Task: estimate the rev-vdW-DF2 result for BaCaNi2Si2 (P4mm).
Answer: density of states within about 0.4 eV of the Fermi level 0.708 states/eV per atom

Q: What does DFT-HSE06 give for a neutral Zr vacancy in HfZr3N (Pm-3m) (40-atom cell, from the pure elements) (remark: doubtful: it includes the strain energy of another functional's geometry)?
A: The formation energy is 4.15 eV.

Q: What does HISS give for Zr$_2$N$_2$O (I4/mmm) (remark: doubtful)?
A: The hole mass (harmonic mean over directions) is 0.708 m_e.

Task: estimate the DFT-HSE06 result for MnNi$_4$Ge$_6$ (I-42m) (remark: doubtful: it includes the strain energy of another functional's geometry).
Answer: formation energy -0.16 eV/atom